Simulation summary

formula  case  theory  remark  result
GaP(110), otherwise clean  reaction H* + H* → H2(g) (recombinative desorption) at two top atoms that face each other across a trough (Ga-H and P-H), cell area 1.25 nm²  RPBE//r2SCAN+rVV10  not checked against measurements; a state may be no true minimum  ΔE_rxn to the adsorbed products, prior to product desorption -0.11 eV; ΔE_des (gaseous product) -0.05 eV
bare rutile TiO2(110)  ligand transfer O* + PCl3 → O-PCl2* + Cl*, which hands Cl to a top Ti atom (originally bonded to 5 O), 1.15 nm² cell  RPBE//r2SCAN+rVV10  not checked against measurements; sensitive to the slab's thickness  energy change of reaction from isolated reactants to product, best site found -0.54 eV
the reaction Si3H8* → SiH3SiHSiH3* + H* on Si-terminated tetragonal MoSi2(112) precovered with 6.5 Br per nm²  1.24 nm² cell  r2SCAN+rVV10//rev-vdW-DF2  not checked against measurements; the surface itself rearranges; the layer rearranges into a higher form than its reference, and a lower one may exist; the layer has a lower arrangement that the search missed  reaction energy for separately adsorbed reactants and products -0.12 eV
surface reaction Hf(CH3)2* → Hf(CH3)* + CH3* on the Si termination of HfSi(210) indexed with b < c < a  -  optB88-vdW//rev-vdW-DF2  this method puts whole depositions too far uphill  reaction energy for separately adsorbed reactants and products 1.06 eV
the reaction Rh(CH2CHCH2)2* → Rh(CH2CHCH2)(CH2CHCH)* + H* on Rh(100)  -  optB88-vdW//rev-vdW-DF2  this method puts whole depositions too far uphill  reaction energy for separately adsorbed reactants and products -0.21 eV
the reaction CH3C* → CH3* + C* on Al/Ru-terminated RuAl(110)  -  optB88-vdW//rev-vdW-DF2  not checked against measurements  reaction energy for separately adsorbed reactants and products 0.61 eV
hydroxylated α-Al2O3(0001) surface (15.3 bridging OH nm⁻²)  reaction O-H* + O-Si(SiCl3)Cl2* → (O)2Si(SiCl3)Cl* + HCl (later ligand exchange; following O-H* + Si2Cl6 → O-Si(SiCl3)Cl2* + HCl; the grafted Si is bonded to one O and two OH of the surface; SiCl3 = trichlorosilyl), 1.37 nm² supercell  HSE06-D3(BJ)//r2SCAN+rVV10  not checked against measurements  best-site reaction energy, products separated 0.72 eV
the reaction SiF2I2* → SiFI2* + F* on Si-terminated Mo5Si3(110)  -  rev-vdW-DF2  not checked against measurements  reaction energy for separately adsorbed reactants and products -0.90 eV
CH3C(CH3)NCHCH* → CH3C(CH3)N* + C2H2* on Al-terminated Ni2Al3(10-11)  -  rev-vdW-DF2  not checked against measurements  reaction energy for separately adsorbed reactants and products -0.96 eV
the reaction Ta(CH3O)4N* + H* → Ta(CH3O)3N* + CH3OH* on N-terminated ε-TaN(10-11)  -  rev-vdW-DF2  this method puts whole depositions too far uphill  reaction energy for separately adsorbed reactants and products 0.62 eV
dissociation of Al(Me-amd)I2* into AlI2* and Me-amd* on NiAl(100) with Al termination  Me-amd: N,N'-dimethylacetamidinate  RPBE//rev-vdW-DF2  this method puts whole depositions too far uphill; a bond is so stretched that an adsorbate may be little more than its pieces; an adsorbate has partly split  reaction energy for separately adsorbed reactants and products -0.11 eV
the reaction AlH(CH3)2* → AlH(CH3)* + CH3* on Al-terminated Al3Ti(110) precovered with 3.6 N(CH3)2 per nm²  1.4 nm² cell  RPBE//rev-vdW-DF2  this method puts whole depositions too far uphill; the layer rearranges into a higher form than its reference, and a lower one may exist; an adsorbed state may be short-lived; it may split as it lands  reaction energy for separately adsorbed reactants and products -0.51 eV
fluorinated silica glass (SiOF) at 7 at.% F (simulated as Si36F8O68)  reaction Si-O + HBr → Si-Br + H-O of one molecule with one Si-O bond, avg. over 3 typical bond sites  r2SCAN+rVV10  this method missed its lab check on reaction energies; the glass is a bond-switching model; at some sites the attacked bond doesn't fully break  reaction energy relative to the gas-phase molecule and the pristine glass (negative = exothermic) 1.11 eV
reaction Co(Cp)* → Co(cyclo[CCHCHCHCH])* + H* on Co/Si-terminated CoSi2(110)  -  optB88-vdW//rev-vdW-DF2  this method puts whole depositions too far uphill  reaction energy for separately adsorbed reactants and products 0.05 eV
a-Zn2SiO4  reaction Si-O + HCl → Si-Cl + H-O of one molecule with one Si-O bond, at a representative 1.65 Å Si–O bond, with the attacked Si coordinated by 4 O, and the leaving O by 1 Si and 2 Zn at 117° and 134° to that bond  PBE0-D3(BJ) on r2SCAN+rVV10 geometries  the same calculation in r2SCAN+rVV10 missed its lab check on reaction energies; a learned potential made the glass; other bonds change too; the search is unsure in glasses with a metal; the molecule splits at another bond first; the attacked bond doesn't fully break  reaction energy relative to the gas-phase molecule and the pristine glass (negative = exothermic) 2.20 eV
cyclo[C(C(CH2)(CH3))CHCHC(CH3)(O)CHCH]* + O* → cyclo[C(C(CH)(CH3))CHCHC(CH3)(O)CHCH]* + OH* on Ru(10-11)  -  RPBE//rev-vdW-DF2  not checked against measurements  reaction energy for separately adsorbed reactants and products 0.45 eV